Task: estimate the r2SCAN+rVV10//rev-vdW-DF2 result for the fragmentation of surface-bound CH3C(CH2)N into CH3CN and CH2 adsorbates on Si-terminated CoSi2(111) after preadsorption of 5.4 × 10¹⁴ N atoms/cm² (1.12 nm² cell) (remark: the same calculation in rev-vdW-DF2 missed its lab check on clean surfaces' barriers; the layer has a lower arrangement that the search missed; the barrier may be too high, as the path starts above the reactants' lowest state; the surface itself rearranges; may include a further rebuilding of the surface; the layer is metastable).
Answer: ΔΔE_TS (covered − clean, each vs. gas phase) 0.27 eV

Q: What does optB86b-vdW on r2SCAN geometries give for substitutional Pt on the C site in Ta2AlC (tantalum aluminum carbide) (P63/mmc) (remark: not checked against measurements)?
A: The Pt impurity formation energy, referenced to bulk Pt and diamond is 6.72 eV.

Q: What does LAK on r2SCAN geometries give for α-Ga2O3 (R-3c) with Nb on 3.12% of the Ga sites (1.3×10²¹ cm⁻³) (periodic array of neutral dopants, at the undoped r2SCAN lattice, no spin-orbit coupling) (remark: not checked against measurements)?
A: The calculated mean energy of the majority-spin Nb d level in the gap above the valence band edge is 3.97 eV, the calculated bottom of the majority-spin niobium d band inside the band gap above the valence-band edge is 3.96 eV, the calculated upper edge of the majority-spin niobium d level in the band gap above the valence-band maximum is 3.98 eV, the occupancy of the majority-spin in-gap Nb d level is 96 % and the share on Nb of the majority-spin Nb d level in the gap is 80 %.

Task: estimate the HSE06 on r2SCAN geometries result for GaAlAs2 (P-4m2) with Si on 3.12% of the As sites (6.8×10²⁰ cm⁻³) (ordered alloy, periodic array of neutral dopants, at the undoped r2SCAN lattice, no spin-orbit coupling) (remark: not checked against measurements).
Answer: free holes per dopant 1 and calculated host bandgap before doping 1.825 eV

Task: estimate the TASK on r2SCAN geometries result for Si3Ge (P-4m2) with Mn on 2.08% of the Si sites (7.5×10²⁰ cm⁻³) (ordered alloy, periodic array of neutral dopants, site beside 2 Si and 2 Ge, at the undoped r2SCAN lattice, site symmetry mm2, no spin-orbit coupling) (remark: not checked against measurements; another form is close in energy, and other methods may prefer it; its carriers are neither clearly free nor bound).
Answer: change in CBM energy due to doping, with the host atom cores as reference 0.075 eV, remaining spectral weight at the bottom of the conduction band 92 %, CBM weight on Mn 1.6 % and conduction band edge spin splitting (minority minus majority) -0.010 eV

Q: What does PBE0-D3(BJ)//ωB97X-D3(BJ) give for the EI fragmentation Y(NCO)3 + e⁻ → [NCO]⁺ + Y(NCO)2 + 2e⁻ (gas phase) (remark: not checked against measurements)?
A: The thermochemical onset at 0 K is 16.93 eV.

Task: estimate the HISS result for Ge on Ga's site with added H near the interface of Al2O3 on GaN(0001) (3.5 Å into the GaN from interface 1, the Ga face, (0001), of GaN against Al2O3) (remark: one site in one model; the passivant doesn't stay bonded at the defect; its depth differs with its charge; the same calculation in HSE06 missed its lab check).
Answer: energy of the +2/0 transition level relative to the valence-band edge of GaN 3.47 eV

Task: estimate the LAK on r2SCAN geometries result for an O atom (bonded to 3 In and 1 Zn; 2.66 Å from the defect) at an O vacancy (charge +2; the missing O was bonded to 1 In and 3 Zn; nearest metals Zn at 1.9 Å, Zn at 2.3 Å, Zn at 2.4 Å, In at 2.5 Å and In at 3.3 Å) in In-Zn-O in the amorphous phase (In:Zn at. ratio 2:1) (remark: such values missed their lab check; a learned potential made the glass).
Answer: ¹⁷O quadrupole coupling C_Q (eQV_zz/h) 1.51 MHz